DFT results

## InGaN2(100) [wurtzite (11-20)] contacted by Ta2AlC(0001)
r2SCAN+rVV10 with HSE06 band edges results
remark: this method failed a lab check: a barrier's change between two metals on one substrate
φBn: -0.27 eV
φBp: 1.87 eV

## HfGe2 on an InAlP2(001) substrate
r2SCAN with HSE06 band edges results
remark: this method failed a lab check: a barrier's change between two contacts on one III–V crystal; this method failed a lab check: a barrier's change between two nitrides or other such compounds on Si or Ge
φBn: 1.14 eV
φBp: 1.09 eV

## NbB2 on AlGaAs2(110)
r2SCAN with HSE06 band edges results
remark: this method failed a lab check: a barrier's change between two contacts on one III–V crystal; this method failed a lab check: a barrier's change between two nitrides or other such compounds on Si or Ge
φBn: 0.57 eV
φBp: 1.17 eV

## phosphorus replacing silicon at the interface between TiSi(101) and Si(001), 1.69×10¹⁴ cm⁻²
r2SCAN results
remark: an idealized interface; this method failed its lab check
n-type SBH: 0.41 eV
φB,p: 0.37 eV

## ZrSi2 on Si(110), with segregated O
r2SCAN with HSE06 band edges results
remark: this method failed its lab check
φBn: 0.44 eV
φBp: 0.68 eV

## Cr3Si on a Si(110) substrate, with segregated Ba
r2SCAN with HSE06 band edges results
remark: this method failed its lab check
φBn: 0.10 eV
φBp: 1.02 eV

## Ca2N on a GaN(000-1) substrate
r2SCAN with HSE06 band edges results
remark: this method failed its lab check
φBn: 3.04 eV
φBp: 0.11 eV

## HfSe2 monolayer contacted by Nb2CS2
r2SCAN+rVV10 with HSE06 band edges results
remark: this method failed a lab check: a barrier's change between two contacts, against spectra
φBn: 0.904 eV
φBp: 0.232 eV

## Pt3Sn(111) on GaPO4(01−12) (berlinite structure)
r2SCAN+rVV10 with HSE06 band edges results
φBn: 2.92 eV

## BP(100) contacted by PdSb2(100)
r2SCAN+rVV10 with HSE06 band edges results
remark: this method failed a lab check: a barrier's change between two metals on one substrate
φBn: 1.32 eV
φBp: 0.63 eV

## ZrO2(001) (baddeleyite type) covered by Na(110)
r2SCAN+rVV10 with HSE06 band edges results
φBn: 0.60 eV

## amorphous Sc0.9Sr0.1O1.45/4H-SiC stack
r2SCAN with hybrid band edges results
remark: a learned potential made the glass; this method failed a lab check: barrier for electrons
conduction band discontinuity (Sc0.9Sr0.1O1.45 relative to 4H-SiC): 0.581 eV

## InTaO4(110) contacted by Ti6Ge5(010)
r2SCAN+rVV10 with HSE06 band edges results
remark: this method failed a lab check: a barrier's change between two metals on one substrate
φBn: 1.23 eV
φBp: 4.13 eV

## NiSi2 on an AlP(001) substrate
r2SCAN with HSE06 band edges results
remark: this method failed a lab check: a barrier's change between two contacts on one III–V crystal; this method failed a lab check: a barrier's change between two nitrides or other such compounds on Si or Ge
φBn: 1.14 eV
φBp: 1.11 eV

## PdSn3 on a Si(110) substrate
r2SCAN with HSE06 band edges results
remark: this method failed its lab check
φBn: 0.70 eV
φBp: 0.41 eV

## ZnRh2O4(111) contacted by IrGe4(0001)
r2SCAN+rVV10 with HSE06 band edges results
remark: this method failed a lab check: a barrier's change between two metals on one substrate
φBn: 1.43 eV
φBp: 1.51 eV